Calculated properties

trigonal As5 Ga4 In2 Sb1 in No. 156 was studied in PBEsol, where its bulk modulus B equals 59 GPa. Within PBEsol, cubic intermetallic HfTiFe4 in No. 216 (remark: doubtful) is found to have a bulk modulus B of 183 GPa.